Cu3Au-type VIr<sub>3</sub>, substitutional sodium impurity at the vanadium site, substituted fraction x = 1/8
functional: SCAN+rVV10
electronic density of states near the Fermi level (within about 0.4 eV): 0.608 states/eV per atom